| Formula | Space group | measured | Theory | Remark | Result |
|---|---|---|---|---|---|
| NiMnSiO4 | Pnma | - | HSE06 | - | maximum local magnetic moment 4.24 Bohr magnetons; saturation magnetisation μ_0M_s 0.00 T; FM stabilisation energy against the most favourable competing order -20 meV per magnetic atom |
| Fe₅Ni₃ (110) | Cmmm | - | RPBE | - | surface energy per unit area 2.04 J m-2 |
| As₂Sc₃Se | Immm | - | r2SCAN+rVV10 | - | net magnetic moment μ 0.00 Bohr magnetons per atom |
| Mo₂Nb₃Ru (010) | Cmmm | - | r2SCAN | - | surface energy per unit area 2.66 J m-2 |
| AlSiTe₃ | P-31m | - | HSE06 | - | theoretical lowest direct bandgap 1.88 eV |
| CuB₂C₈N₈ (copper(II) tetracyanoborate) | C2/m | - | r2SCAN+rVV10 | the magnetic order is undecided | maximum local magnetic moment 0.75 Bohr magnetons; saturation magnetisation μ_0M_s 0.04 T; FM stabilisation energy against the most favourable competing order 0.0 meV per magnetic atom |
| Sc2NiIn2Sn4 | Cmmm | - | r2SCAN+rVV10 | - | shear modulus 42 GPa; E 106 GPa |
| Hf₆InN₃ (30-1) | P2₁/m | - | r2SCAN | - | work function φ 4.00 eV |
| SbSe₃Y | P2₁/m | - | HSE06 | - | theoretical band gap 1.38 eV |
| Mg₃OSc₆ | R-3m | - | r2SCAN | the magnetic order is undecided | maximum local magnetic moment 0.30 Bohr magnetons; saturation magnetisation μ_0M_s 0.24 T; abs((N_↑ − N_↓)/(N_↑ + N_↓)) at EF 14 %; FM stabilisation energy against the most favourable competing order 4 meV per magnetic atom |
| Tl₃TaSe₄ (thallium tantalum selenide) | I-43m | - | G0W0 from r2SCAN (with r2SCAN's spin-orbit coupling added) | - | theoretical smallest direct gap from G0W0 with spin-orbit coupling 2.76 eV; theoretical G₀W₀+SOC gap difference Eg(direct) − Eg(fundamental) 0.00 eV |
| alpha-bismuth | - | smallest direct gap = 0.01 eV (0 K, L-point gap of a semimetal, indirect band overlap) | rev-vdW-DF2 | - | theoretical band gap 0.00 eV |